| crystal | space group | system | method | remark | result | experiment |
|---|---|---|---|---|---|---|
| P | No. 64 | - | PBE+D3(BJ) | - | lowest optical phonon at the zone centre (negative if imaginary) 87.46 cm⁻¹ | - |
| Cs1 Ni1 O8 W2 | No. 164 | - | PBE+U | - | net moment 0.08 μB per atom | - |
| TiNBr | - | sheet | DFT-PBE | - | ionization potential 6.31 eV | - |
| fcc Ca | - | - | PET-MAD-S 1.6 (machine-learned potential) | doubtful | energy relative to the I4/mmm structure -3.13 meV/atom | - |
| Ba1 Ca1 O6 Zr2 | No. 65 | - | HSE06@PBE | - | calculated band gap 4.97 eV | - |
| Ge2 S1 Te1 | No. 8 | - | PBE0 | - | calculated smallest direct gap 1.650 eV | - |
| B4 Os1 Ru1 | No. 25 | (001) biaxial strain, ε = -1% | DFT-PBEsol | - | calculated band gap 0.00 eV | - |
| Al2 P1 Sb1 | No. 115 | - | DFT-PBEsol | - | volume 24.6 Å³ per atom | - |
| Ga1 In2 Sb3 | No. 44 | - | SevenNet-0 (machine-learned potential) | - | elastic Debye temperature 160.8 K | - |
| T2-MgAl2C2 | - | (11-20) biaxial strain, ε = -2.4% | DFT-PBEsol | - | strain normal to the (11-20) plane 1.074 % | - |
| RuCoNiGe6 | C2/m | - | LAK | doubtful: it includes the strain energy of another functional's geometry | energy relative to the Imm2 order 0.502 meV/atom | - |
| O4 Si1 Sn1 | No. 46 | - | DFT (LDA) | doubtful | hole mass (harmonic mean over directions) 1.786 m_e | - |
| Ca3 O7 Zr2 | No. 139 | - | DFT-PBE | - | energy of formation -3.10 eV per atom | - |
| Ir1 Si4 Ti3 | No. 6 | (001) biaxial strain, ε = -0.8% | DFT-PBEsol | - | density of states within about 0.2 eV of the Fermi level 0.570 states/eV per atom; energy relative to the unstrained cell 1.506 meV/atom; mean in-plane stress, positive in tension -1.986 GPa | - |
| Cu2Co3Ni3 | P4mm | - | MACE-MPA-0 (machine-learned potential) | - | lowest optical phonon at the zone centre (negative if imaginary) 136.0 cm⁻¹ | - |
| Co2SiO4 | Fd-3m | +1% biaxial strain in the (001) plane | DFT-PBE | - | density 5.085 g/cm³; mean distance to the nearest neighbour 1.786 Å; shortest distance from Si to its first shell of neighbours 1.666 Å; longest distance from Si to its first shell of neighbours 1.666 Å; strain normal to the (001) plane -0.930 % | unstrained Co2SiO4 (spinel, Fd-3m): density = 5.17 g/cm³ |
| O6 Pb2 Sn1 Ti1 | No. 123 | - | DFT-PBEsol | - | volume 12.8 Å³ per atom | - |
| As1 Li2 O6 Ta1 | No. 146 | - | DFT-PBE | - | volume 9.8 Å³ per atom | - |
| NaLaZr2O6 | Pmma | Pmma order with 33% unlike pairs | SevenNet-0+D3(BJ) (machine-learned potential) | - | volume 13.6 Å³ per atom | - |
| Cd2HgS3 | P3m1 | -1% biaxial strain in the (0001) plane | DFT-r2SCAN | - | mean electron mass 0.07 electron masses | - |
| Ni2PAs | Amm2 | - | DFT-PBEsol | - | density of states within about 0.4 eV of the Fermi level 0.527 states/eV per atom; energy relative to the Amm2 order with 39% unlike pairs 11.20 meV/atom | - |
| Hf1 O8 Zr3 | No. 166 | - | revPBE | - | energy of formation -3.37 eV per atom | - |
| Co1 Ni1 Si4 | No. 12 | (010) biaxial strain, ε = -1.5% | DFT (LDA) | - | density of states within about 0.4 eV of the Fermi level 0.175 states/eV per atom; energy relative to the unstrained cell 6.300 meV/atom; mean in-plane stress, positive in tension -5.706 GPa | - |
| Cl6 Cs2 Sc1 Tl1 | No. 225 | (001) biaxial strain, ε = +0.8% | DFT-PBEsol | - | volume 33.1 Å³ per atom | - |
| In4TeSe2S | P3m1 | - | DFT (LDA) | - | energy of formation -0.43 eV per atom | - |
| Hg2AsBr | R-3m | - | MACE-MPA-0 (machine-learned potential) | without LO-TO splitting | top optical phonon 107 cm⁻¹ | - |
| diamond (C) | - | (001) biaxial strain, ε = -1% | GW (G0W0 from PBE) | - | calculated band gap 5.41 eV | unstrained C (diamond, Fd-3m): band gap = 5.5 eV (bulk) |
| N7 Sc5 Y2 | No. 166 | - | DFT-r2SCAN | doubtful: it includes the strain energy of another functional's geometry | energy of formation -2.12 eV per atom | - |
| F6 K1 Na1 Zn2 | No. 225 | under uniaxial strain of -1.5% in the [001] direction | PW91 | - | energy relative to the unstrained cell 0.960 meV/atom; uniaxial stress, positive in tension -1.678 GPa | - |
| SnTi3C2Ge2 | P3m1 | - | optB88-vdW | - | density of states within about 0.2 eV of the Fermi level 0.510 states/eV per atom | - |
| Al2 Ru1 | No. 139 | at a pressure of 5 GPa | PET-OMat-S (machine-learned potential) | - | lowest optical phonon at the zone centre (negative if imaginary) 254.3 cm⁻¹ | - |
| MoSSe | P-6m2 | +2% biaxial strain in the (0001) plane, other dimensions held | PBE0 | - | calculated smallest direct gap 1.698 eV | - |